Calculated properties

At the rev-vdW-DF2 level, Hf substituting for Bi (3-fold site) in alpha-Bi2SeO5 (Aem2) (1 in 8) shows a lattice constant a of 11.01 Å, a lattice constant b of 16.34 Å, a unit cell dimension c of 5.527 Å, a mean distance between the dopant and its 3 nearest neighbours of 2.075 Å and a per-atom volume change ΔV/V0 of -3.347 %.